Simulation summary

| crystal | space group | functional | E_f [eV per atom] |
|---|---|---|---|
| P2Se3 | No. 164 | MACE-MPA-0+D3(BJ) (machine-learned potential) | 0.1 |